{"formula": "Mo(110)-(2×1)-O (θ = 1/2, 3-fold hollow sites)", "case": "C atom (in CH3; bonded to 3 H, and to 3 Mo of the surface) of reacted InMe3 (split into CH3In (on Mo) and 2 × CH3 (on Mo)), adsorbate coverage of 0.89 per nm²", "xc": "RPBE ΔSCF on r²SCAN+rVV10 geometries", "remark": "not checked against measurements; other products may be lower", "C 1s core-level shift relative to C bonded to 3 H and In in gas-phase InMe3, with the work function of the adsorbate-free surface added [eV]": -0.40}
{"formula": "substitutional S on the Al sublattice at the Σ9 (221)/[1-10] STGB in CsCl-type RuAl", "case": "Al-site substitution at the site of greatest compression, GB area per solute 0.80 nm²", "xc": "r2SCAN", "remark": "not checked against measurements", "solute segregation energy, referenced to a substitutional site in bulk RuAl (negative values favour segregation) [eV]": -0.80}
{"formula": "silicon", "case": "pair made of a substitutional In dopant and a substitutional Se dopant (In_Si–Se_Si), charge +1, atom: In with 3 Si at 2.50 Å and 1 Se at 2.77 Å, part of the defect", "xc": "r²SCAN ΔSCF", "remark": "such values missed their lab check, which had only other elements; one k-point can split like atoms by about 0.3 eV", "In 3d core-level binding energy shift relative to substitutional In on the Si site in charge state -1 [eV]": 1.24, "initial-state In 3d binding-energy shift with respect to the In_Si defect with charge -1 [eV]": 1.09, "final-state relaxation contribution to the In 3d BE shift (reference: In on the Si sublattice at charge -1) [eV]": 0.15}
{"formula": "gas-phase dissociation SeHPh⁺ → SeH⁺ + Ph", "xc": "ωB97M-V//ωB97X-D3(BJ)", "remark": "not checked against measurements", "ΔE_diss(0 K) [eV]": 4.81}
{"formula": "O adatom on clean Re(0001)", "case": "0.95 adsorbates per nm²", "xc": "vdW-DF2", "length of the shortest adsorbate-to-surface O-Re bond [Å]": 2.07}
{"formula": "gas-phase ion-pair formation e⁻ + SiMe3Et → SiMe3⁺ + C2H5⁻ + e⁻", "xc": "CCSD(T)//ωB97X-D3(BJ)", "remark": "not checked against measurements", "thermodynamic threshold (T = 0 K) [eV]": 10.26}
{"formula": "ditantalum nitride", "sg": "P-31m", "case": "F interstitial (F_i), ground-state configuration, F adjacent to 4 Ta and 3 N, for HF reacting to give dissolved F and free H2", "xc": "PBEsol on rescaled r²SCAN geometries", "remark": "not checked against measurements", "heat of solution without zero-point correction [eV]": 2.73, "dissolution energy with r2SCAN zero-point correction [eV]": 2.71}
{"formula": "In-Ga-Zn oxide (amorphous, 1:2:1 metal atomic ratio)", "case": "O atom (bonded to 2 In and 1 Ga; 2.40 Å from the defect) at an O vacancy holding one H (charge -1; as H on metal; the missing O was bonded to 1 In, 2 Ga and 1 Zn; nearest metals Ga at 1.8 Å, In at 2.0 Å, In at 2.2 Å, Zn at 2.5 Å and In at 3.2 Å)", "xc": "r2SCAN", "remark": "such values missed their lab check; a learned potential made the glass; the structure isn't a minimum in HSE06; metals trap two of the electrons, and in HSE06 such forms are almost never as stable as charge +1", "NQCC C_Q for ¹⁷O [MHz]": 3.70, "ηQ": 0.28}
{"formula": "O at the Mo/β-Si3N4 coincidence phase boundary, (110) plane of Mo against (0001) plane of β-Si3N4", "case": "areal solute density 1/1.05 nm⁻², commensurate 15:2 surface cells, θ = 19.5°, ε(Si3N4) = 3.6%, 1.5%", "xc": "RPBE", "remark": "not checked against measurements; an idealized interface, with no sites tried inside the Si3N4", "solute trapping energy at the most stable trap site relative to an interstitial site in bulk Mo, negative if trapped [eV]": -2.75}
{"formula": "aqueous-phase scission of the Si-O linkage by H3PO4 in the Si(CH3)(OH)2-OH cluster representing a low-κ SiCOH dielectric", "case": "plus 3 explicit H2O, etchant conc. 1 M, proceeding associatively", "xc": "PBE0-D3(BJ)/SMD//B3LYP-D4", "remark": "this method missed its lab check", "largest free energy barrier at 25 °C measured from the reactants or any preceding minimum [kJ mol⁻¹]": 70.6, "lg(k/s⁻¹) per bond from Eyring theory at 25 °C and c(etchant) = 1 mol/L": 0.4}
{"formula": "C15 Au2Na", "case": "after r2SCAN structural relaxation", "xc": "HSE06", "ballistic conductance per unit area across the (001) plane [×10¹⁵ S/m²]": 0.483, "ballistic conductance per unit area across the (110) plane [×10¹⁵ S/m²]": 0.481, "ballistic conductance per unit area across the (111) plane [×10¹⁵ S/m²]": 0.458}
{"formula": "SiH(GeH3)(SiH3)-GeH3 + H2O2 reaction in water (Si–Ge bond oxidation, cluster model of SiGe)", "case": "3 more waters included explicitly, 1 mol dm⁻³ etchant, oxidation proceeds stepwise", "xc": "PBE0-D3(BJ)/SMD//B3LYP-D4", "remark": "this method missed its lab check; ωB97M-V's barriers for Ge and SiGe are far above those from measured etch rates", "largest free energy barrier at 25 °C measured from the reactants or any preceding minimum [kJ mol⁻¹]": 123.6, "lg(k/s⁻¹) per bond from Eyring theory at 25 °C and c(etchant) = 1 mol/L": -8.9}
{"formula": "gaseous CaF2", "case": "name: calcium difluoride", "xc": "ωB97X-D3(BJ)", "ZPE [eV]": 0.072}
{"formula": "solid C4H11ClSi (SMILES C[Si](C)(C)CCl)", "case": "molecular crystal, space group Pna21, 4 formula units per primitive cell", "xc": "r²SCAN-D4//rev-vdW-DF2", "remark": "the same calculation in rev-vdW-DF2 missed its lab check on differences between like compounds", "static energy of sublimation ΔE_sub, phonons and molecular vibrations excluded [kJ mol⁻¹]": 53.7, "ΔH_sub(298 K) [kJ mol⁻¹]": 48.8, "D4 dispersion correction to the static sublimation energy [kJ mol⁻¹]": 31.8}
{"formula": "GaAs (F-43m) with Cd on 3.7% of the Ga sites (8.1×10²⁰ cm⁻³)", "case": "periodic array of neutral dopants, at the undoped r2SCAN lattice, no spin-orbit coupling", "xc": "TASK on r²SCAN geometries", "remark": "not checked against measurements", "EF depth below EV (undoped host in the RBA, same hole density p) [eV]": 0.263, "g(EF) of the undoped host in the rigid-band model at equal hole concentration [per eV per cm³]": 4.9e+21}
{"formula": "iridium", "case": "F interstitial (F_i), lowest-energy structure on the migration pathway", "xc": "RPBE", "remark": "the same calculation in PBEsol missed its lab check", "V_rel [Å^3]": 15.2}